First-principles data

Task: estimate the PBEsol result for Mo2Sn3Sb (No. 42).
Answer: θD from the mean sound velocity 361.4 K